Computed values

Y4PSe2S (space group P2/m), Cl substituting for S, 1 in 4; r2SCAN+SOC; density of states within about 0.4 eV of the Fermi level: 0.379 states/eV per atom